Simulation summary

Calculations on Cl$_\text{i}$ in Ni$_5$Al$_3$ (Cmmm) (in the setting with a < b) with r²SCAN (remark: a host atom left its site as it relaxed) yield a defect relaxation volume (192-site supercell) of 24.8 Å³, a separation between the defect atom and its nearest Ni neighbour of 2.12 Å and a Bader charge of the Cl defect atom of -0.95 e.
Calculations on Al$_\text{C}$ in C (Fd-3m) (ground-state configuration in each charge state) with HSE yield an Ω$_{rel}$ at q = 0 of 10.0 Å³, a dE_f/dε for biaxial strain in the (001) plane, tension positive, q = 0 of -519 meV/%, a rate of change of the formation energy with uniaxial-stress tensile strain along [110], q = 0, lowest value over orientations of -286 meV/% and a strain derivative of the defect formation energy for uniaxial stress along [110] (tensile strain positive), charge state 0, maximum over defect orientations of -227 meV/%.
With r²SCAN, we obtain for H bound to the Mo vacancy in MoP (P-6m2) (nearest neighbors of H: 2 Mo) (remark: rough, from a coarse k-mesh) a defect relaxation volume of -1.0 Å³.
Calculations on Si$_\text{Al}$ in AlN (ground-state configuration in each charge state) with DD-r2SCAN (remark: not checked against measurements) yield a relaxation volume in charge state +1 with the Fermi level at the valence band maximum of -3.4 Å³, a relaxation volume at charge +1, Fermi level at the bottom of the conduction band of 3.6 Å³, a linear strain dependence of the formation energy under in-plane biaxial tension on (001), defect charge +1, Fermi level pinned at the valence band edge of 181 meV/% and a strain derivative of the defect formation energy under uniaxial tension along [100], charge state +1, Fermi level at the VBM of 64 meV/%.
With RPBE, we obtain for a vanadium atom occupying a Ni lattice site in orthorhombic NiSi (Pnma) (remark: not checked against measurements) a defect relaxation volume of 5.6 Å³, a local magnetic moment on the solute atom of 0.0 μ_B, a total magnetization change on defect formation of 0.0 μ_B, a dE_f/dε for biaxial strain in the (001) plane, tension positive of -1 meV/% and a strain derivative of the defect formation energy under uniaxial tension along [100] of -41 meV/%.
With r²SCAN, we obtain for O$_\text{i}$ in Ru (lowest-energy structure on the migration pathway) (remark: the same calculation in PBEsol missed its lab check) a defect relaxation volume of 11.1 Å³.
With GGA-PBEsol, we obtain for Zr$_\text{Mo}$ in Mo (remark: this method missed its lab check) a defect relaxation volume of 4.4 Å³, a dE_f/dε for biaxial strain in the (110) plane, tension positive of -84 meV/% and a strain derivative of the defect formation energy under uniaxial tension along [100] of -38 meV/%.
Calculations on substitutional vanadium in Ir with RPBE (remark: the same calculation in PBEsol missed its lab check) yield a defect relaxation volume of -1.4 Å³, a dE_f/dε for biaxial strain in the (111) plane, tension positive of 44 meV/% and a strain derivative of the defect formation energy under uniaxial tension along [100] of 13 meV/%.
With r2SCAN (VASP), we obtain for Ti substituting for Ge at an extrinsic stacking fault (ESF) on (111) in Ge (Fd-3m) (charge state 0) a defect relaxation volume away from the fault, in the bulk-like region of 7.1 Å³.
With r²SCAN, we obtain for the (C$_\text{Si}$ + H$_\text{i}$) complex in 4H-SiC (ground-state configuration in each charge state) (remark: not checked against measurements) a relaxation volume in charge state -1 with the Fermi level at the valence band maximum of -1.1 Å³, a relaxation volume at charge -1, Fermi level at the bottom of the conduction band of -1.5 Å³, a linear strain dependence of the formation energy under in-plane biaxial tension on (001), defect charge -1, Fermi level pinned at the valence band edge of -27 meV/%, a strain sensitivity of the defect formation energy under [100] uniaxial tensile stress, signed minimum over orientations (q = -1, Fermi level at VBM) of -68 meV/% and a maximum strain derivative of the defect formation energy over orientations, uniaxial tension along [100], charge state -1, Fermi level at the VBM of 104 meV/%.
With HSE, we obtain for Se on N's site in beta-Si3N4 (P63/m) (in its lowest form at each charge) (remark: not checked against measurements) a relaxation volume in charge state +1 with the Fermi level at the valence band maximum of 11.4 Å³, a relaxation volume at charge +1, Fermi level at the bottom of the conduction band of 13.6 Å³, a linear strain dependence of the formation energy under in-plane biaxial tension on (001), defect charge +1, Fermi level pinned at the valence band edge of -269 meV/%, a strain sensitivity of the defect formation energy under [100] uniaxial tensile stress, signed minimum over orientations (q = +1, Fermi level at VBM) of -195 meV/% and a maximum strain derivative of the defect formation energy over orientations, uniaxial tension along [100], charge state +1, Fermi level at the VBM of 6 meV/%.
Calculations on Cd$_\text{Ti}$ in rock-salt TiC (Fm-3m) with RPBE (remark: not checked against measurements) yield a defect relaxation volume of 7.6 Å³, a dE_f/dε for biaxial strain in the (001) plane, tension positive of -170 meV/% and a strain derivative of the defect formation energy under uniaxial tension along [100] of -68 meV/%.
Calculations on the (C$_\text{O}$ + V$_\text{O}$) complex in beta-Ga$_2$O$_3$ (ground-state configuration in each charge state) with r²SCAN (remark: not checked against measurements) yield an Ω$_{rel}$ at q = 0 of 10.0 Å³, a dE_f/dε for biaxial strain in the (001) plane, tension positive, q = 0 of -168 meV/% and a strain derivative of the defect formation energy under uniaxial tension along [100], charge state 0 of -72 meV/%.
Calculations on V$_\text{Al}$ in alpha-Al$_2$O$_3$ (R-3c) (ground-state configuration in each charge state) with HSEsol (remark: not checked against measurements) yield a relaxation volume in charge state -3 with the Fermi level at the valence band maximum of 5.9 Å³, a relaxation volume at charge -3, Fermi level at the bottom of the conduction band of -17.9 Å³, a linear strain dependence of the formation energy under in-plane biaxial tension on (001), defect charge -3, Fermi level pinned at the valence band edge of -340 meV/% and a strain derivative of the defect formation energy under uniaxial tension along [100], charge state -3, Fermi level at the VBM of -120 meV/%.
Calculations on Ag$_\text{Rh}$ in Rh with GGA-PBEsol (remark: this method missed its lab check) yield a defect relaxation volume of 2.8 Å³, a dE_f/dε for biaxial strain in the (111) plane, tension positive of -77 meV/% and a strain derivative of the defect formation energy under uniaxial tension along [100] of -20 meV/%.
With r²SCAN, we obtain for Ni on Mg's site next to a vacancy of Mg in MgO (Fm-3m) (in the lowest form on its migration path) (remark: a rival form or path lies close; not checked against measurements) a relaxation volume in charge state -2 with the Fermi level at the valence band maximum of 3.5 Å³ and a relaxation volume at charge -2, Fermi level at the bottom of the conduction band of -16.1 Å³.